Computed values

Compound, Space group, System, Method, Calculated E_gap [eV], experimental value
trigonal KNaPH (112̄0), P3m1, film 9.9 angstroms in thickness, HISS, 1.64, -
MgTiAu4, P4/mmm, "(110) surface, 4.8 Å film", HSE06, 0.00, -
SrMg₅In₆, -, "(010)-oriented film, ~7 Å slab cut parallel to {110} of the tetragonal parent structure, with Al occupying the outermost In sites", HSE06, 0.00, -
YRh2GaSi, P4/nmm, -, AM05, 0.00, -
monoclinic Rb₅Cl₄I (1 0 0), C2/m, film 13.6 angstroms in thickness, HSE12s, 4.05, -
orthorhombic Au₄InSn₂, Pbam, -, HSE03, 0.00, -
orthorhombic LaNi₂GeN, Cmcm, -, SG4, 0.00, -
monoclinic CaPtGe (0 0 1), P2₁/c, film 7.0 angstroms in thickness, HISS, 0.00, -
tetragonal Zn₂CdInGa₂, P4mm, -, HSE06, 0.00, -
rhombohedral Ge₃Si₆C, R3m, -, LDA, 0.00, -
orthorhombic Cd₃S₂Te (0 1 0), Fdd2, film 6.4 angstroms in thickness, HISS+SOC, 2.89, -
orthorhombic YFeO₃ (1 0 0), Pnma, film 8.3 angstroms in thickness, PBEsol, 0.00, YFeO3 (Pnma): band gap = 2.6 eV (n-type)
monoclinic HfTa₂Sn, P2₁/m, -, mBEEF, 0.00, -
hexagonal Hf₄BiAsP₂ (112̄0), P6̄m2, film 5.6 angstroms in thickness, HISS, 0.00, -
orthorhombic MoPt₂ (1 0 0), Immm, film 9.6 angstroms in thickness, HSE06, 0.00, -
InAlAsSb, Pmn21, "(100) surface, 10.8 Å film", r2SCAN, 1.42, -
hexagonal YFBr₂, P6₃/mmc, "two-dimensional structure, 3 layers thick", HSE12s, 5.28, -
tetragonal IrRh₂Al₃ (1 1 0), P4/mmm, film 8.4 angstroms in thickness, HSE06, 0.00, -
La₅ScZn₄, -, "(110)-oriented film, ≈8 Å thick, Zn → Cu substitution at the outermost Zn sites", vdW-DF-C09, 0.00, -
hexagonal Hf₆GaSb₂, P6̄2m, -, r2SCAN-L, 0.00, -
trigonal Rh₃Zn₂Sb (112̄0), P3̄m1, film 6.5 angstroms in thickness, HSE06, 0.00, -
Sr2NiCu, R3m, "(11-20) surface, 8.3 Å film", HSE06, 0.00, -
orthorhombic Y₈C₂Bi₃Sb, Amm2, -, HSE06, 0.00, -
tetragonal CsNaPo (1 0 0), P4/nmm, film 10.7 angstroms in thickness, HSE06, 2.02, -